DFT results

GGA-PBEsol gives HgCuAg (space group Imma, #74) a formation energy of 0.12 eV per atom.

GGA-PBEsol gives V3HfO8 (space group Pmmm, #47) a formation energy of -2.60 eV per atom.

optB88-vdW gives GaScO3 (space group Pm-3m, #221) a formation energy of -2.32 eV per atom.

PBE+D3(BJ) gives In4TeSeS2 (space group P3m1) a formation energy of -0.47 eV per atom.

PET-OMat-S (machine-learned potential) predicts that TiSiC2 (space group R3m, #160) has a formation energy of -0.07 eV per atom.

SevenNet-0 (machine-learned potential) predicts that CrMoW2N4 (space group P-3m1, #164) has a formation energy of -0.40 eV per atom.

PBE+U predicts that MnKRb2O3 (space group C2/m, #12) has a formation energy of -1.66 eV per atom.

PET-MAD-S 1.6 (machine-learned potential) predicts that LiBaGaF6 (space group P312) has a formation energy of -3.46 eV per atom.

GGA-PBEsol predicts that SrO (strontium oxide) (space group P63/mmc, #194) (remark: doubtful) has a formation energy of -2.75 eV per atom. As measured, SrO (Fm-3m) has a formation enthalpy of -588.1 kJ/mol, or -3.048 eV/atom.

GGA-PBEsol predicts that W2GeSiTe8 (space group Pmmm, #47) has a formation energy of 0.33 eV per atom.

rev-vdW-DF2 gives SnHgS2 (space group P-6m2, #187) a formation energy of -0.15 eV per atom.

PW91 predicts that NbTaNa2O6 (space group C2/c, #15) (remark: doubtful: it includes the strain energy of another functional's geometry) has a formation energy of -2.65 eV per atom.

rev-vdW-DF2 predicts that GeSn2C2 (space group R3m, #160) has a formation energy of 0.85 eV per atom.

AM05 gives Cr3Hf4N7 (space group C2/m, #12) (remark: doubtful: it includes the strain energy of another functional's geometry) a formation energy of -1.22 eV per atom.

DFT-LDA gives Sn2VS3Se3 (space group P3m1, #156) (remark: doubtful: it includes the strain energy of another functional's geometry) a formation energy of -0.49 eV per atom.

PBE+U predicts that V2LaCs3O8 (space group P21/m, #11) has a formation energy of -2.72 eV per atom.

r²SCAN gives ordered Hf0.25Zr0.75Se2 (space group Pmmm, #47) (remark: doubtful: it includes the strain energy of another functional's geometry) a formation energy of -1.19 eV per atom.

BLYP predicts that RhTa2 (space group I4/mcm, #140) has a formation energy of -0.31 eV per atom.

r2SCAN+rVV10 predicts that Ta4WTi2C7 (space group Cm) (remark: doubtful: it includes the strain energy of another functional's geometry) has a formation energy of -0.74 eV per atom.

DFT-LDA gives gamma-Nb4N3 (remark: doubtful: it includes the strain energy of another functional's geometry) a formation energy of -1.55 eV per atom.

PET-MAD-S 1.6 (machine-learned potential) gives 4H-gallium selenide (remark: doubtful: it includes the strain energy of another functional's geometry) a formation energy of -0.69 eV per atom. Experiment gives GaSe (phase not stated) a formation enthalpy of -38.5 kcal/mol (298 K).

DFT-LDA predicts that Nb2PbBaO6 (space group P4/mmm, #123) has a formation energy of -2.88 eV per atom.

GGA-PBE predicts that CuCaSe2 (space group P4/mmm, #123) has a formation energy of -0.90 eV per atom.

PET-MAD-S 1.6 (machine-learned potential) predicts that Sc5YN6 (space group Pmmm, #47) has a formation energy of -2.15 eV per atom.